With r²SCAN, we obtain for Ga4FeY in P21/m, no. 11 a maximum spin moment within an atomic sphere of 2.14 μB.

With r2SCAN+U, we obtain for NpNa2O4 in Pbam, no. 55 a maximum spin moment within an atomic sphere of 0.92 μB and an energy difference E_non-AM − E_AM between the most stable non-altermagnetic and altermagnetic orders of -5.2 meV per magnetic atom.

With r²SCAN, we obtain for Mn12Sc2P7 in P-6, no. 174 a maximum spin moment within an atomic sphere of 3.58 μB.

With r²SCAN, we obtain for CoNb2As in P21/m, no. 11 a maximum spin moment within an atomic sphere of 1.07 μB.

With r²SCAN, we obtain for Ba3ZnIr2O9 in P63/mmc a maximum spin moment within an atomic sphere of 0.34 μB and an energy difference E_non-AM − E_AM between the most stable non-altermagnetic and altermagnetic orders of -28 meV per magnetic atom.

Calculations on MnPt7Ge2Bi2 in I4/mmm, no. 139 with r²SCAN yield a maximum spin moment within an atomic sphere of 4.05 μB.

Calculations on ScGdO3 in Imma, no. 74 with r²SCAN yield a maximum spin moment within an atomic sphere of 6.84 μB.

Calculations on AuFe2La5 in I4/mcm, no. 140 with r²SCAN yield a maximum spin moment within an atomic sphere of 2.58 μB, a mean spin splitting ⟨ΔE_s⟩ of the filled bands (topmost 1 eV) of 0.061 eV, an average spin splitting within 1 eV above the conduction band minimum of 0.056 eV, a highest degree of spin polarisation of an electric current of 8 % and an energy difference E_non-AM − E_AM between the most stable non-altermagnetic and altermagnetic orders of 27 meV per magnetic atom.

With r²SCAN, we obtain for Ca2V2O7(O2) in C2/c a maximum spin moment within an atomic sphere of 0.57 μB.

With r²SCAN, we obtain for MnAgOS in P4/nmm, no. 129 a maximum spin moment within an atomic sphere of 3.61 μB.

Calculations on Cr2Ag2AsS6 in C2/m, no. 12 with r²SCAN yield a maximum spin moment within an atomic sphere of 2.61 μB.

Calculations on InScY3 in Cmcm, no. 63 with r²SCAN yield a maximum spin moment within an atomic sphere of 0.67 μB.

With r²SCAN, we obtain for Mn2Mo3TiB4 in Amm2, no. 38 a maximum spin moment within an atomic sphere of 2.64 μB and an energy difference E_non-AM − E_AM between the most stable non-altermagnetic and altermagnetic orders of -23 meV per magnetic atom.

Calculations on AgMnSnS4 in Imma with r²SCAN yield a maximum spin moment within an atomic sphere of 3.72 μB, a mean spin splitting ⟨ΔE_s⟩ of the filled bands (topmost 1 eV) of 0.037 eV, an average spin splitting within 1 eV above the conduction band minimum of 0.043 eV and an energy difference E_non-AM − E_AM between the most stable non-altermagnetic and altermagnetic orders of 12 meV per magnetic atom.

Calculations on Re2VO9 in Cmc21, no. 36 with r2SCAN+U+rVV10 yield a maximum spin moment within an atomic sphere of 0.67 μB and an energy difference E_non-AM − E_AM between the most stable non-altermagnetic and altermagnetic orders of -6.3 meV per magnetic atom.

Calculations on FeCoLa2Sr2O8 in Pm, no. 6 with r2SCAN+U yield a maximum spin moment within an atomic sphere of 3.79 μB.